Calculated properties

Task: estimate the DFT-r2SCAN result for C5Nb2Si2Zr (P3m1, #156) (ordered, space group P3m1, 10% unlike pairs).
Answer: density of electronic states g(E) within roughly 0.4 eV on either side of the Fermi level 0.283 states/eV per atom and total energy minus that of the P3m1 configuration in which 20% of pairs are unlike 0.787 meV/atom

Task: estimate the PBEsol+DMFT result for CoPtFe6 (P-6m2) (remark: not the ground state).
Answer: largest local d moment surviving at long times in the paramagnet 2.043 μ_B and largest instantaneous d-electron local moment 2.530 μ_B

Q: What does r2SCANh+SOC give for CH3SiNO (Pnma) (on the lattice of CH3GeNO)?
A: The theoretical energy gap is 7.01 eV.

Task: estimate the DFT-PBEsol result for AgC5N6H3 (P21/c) (-1.2% uniaxial strain along [001]) (remark: without LO-TO splitting).
Answer: highest Γ-point phonon frequency 3076 cm-1

Task: estimate the HISS result for CePd2Al3In5 (Cm).
Answer: total magnetic moment per atom 0.09 μ_B/atom

Task: estimate the r2SCAN+rVV10 result for BaC4Co4Sr (I422, #97).
Answer: V/N 16.4 Å^3/atom

Q: What does HSEsol give for Mn2FeSi (F-43m) (remark: doubtful)?
A: The density of electronic states g(E) within roughly 0.2 eV on either side of the Fermi level is 0.150 states/eV per atom, the spin polarization P close to the Fermi level is 88.26 % and the largest single-site spin moment (m_max) is 3.500 μ_B.

Q: What does PBEsol+DMFT give for AlFeRu2 (Fm-3m, #225) ((110) in-plane biaxial strain of -0.8%) (remark: not the ground state)?
A: The largest local d moment surviving at long times in the paramagnet is 2.493 μ_B and the largest instantaneous d-electron local moment is 2.756 μ_B.

Task: estimate the DFT-PBEsol result for MgO (I4/m, #87).
Answer: density ρ 2.367 g/cm^3, ⟨d_NN⟩ 1.931 angstrom, lattice parameter a 8.103 angstrom, c lattice constant 3.445 angstrom and Mg-site bond length averaged over the 4 nearest neighbours 1.979 angstrom
Experiment gives MgO (Fm-3m) a density of 3.58 g/cm³ (Irtran 5).

Task: estimate the optB86b-vdW result for C20H20F6O4PS12 (P-1, #2) (at 1.5 GPa).
Answer: density of electronic states g(E) within roughly 0.4 eV on either side of the Fermi level 0.063 states/eV per atom

Task: estimate the DFT-HSE06 result for Al3BInN5 (R3m, #160).
Answer: theoretical energy gap 2.33 eV

Q: What does PBEsol+SOC give for Co3Fe (P4/mmm, #123) (remark: not the ground state)?
A: The theoretical energy gap is 0.00 eV.

Task: estimate the DFT-r2SCAN result for TaNbC2 (P-6m2) (at 5 GPa).
Answer: ΔV/V -1.502 %

Task: estimate the r2SCAN+D3(BJ) result for BrClIY (P-1, #2) (under uniaxial strain of -1% in the [010] direction).
Answer: longest Cl–X distance (X = first-shell neighbor) 3.466 angstrom and ⟨ε_⊥⟩ 0.568 %

Task: estimate the PET-OMat-S (machine-learned potential) result for HgIn4Te3 (Pmmm, #47).
Answer: energy relative to the P2/c ordering 12.03 meV/atom

Task: estimate the HSE06+D3 result for Se4TeZr (C2/m, #12) ((100) in-plane biaxial strain of -1.5%).
Answer: lattice parameter a 14.24 angstrom, unit-cell edge length b 3.780 angstrom, c lattice constant 6.679 angstrom, density ρ 5.578 g/cm^3, ⟨d_NN⟩ 2.695 angstrom and minimum distance from Te to its nearest neighbors 2.740 angstrom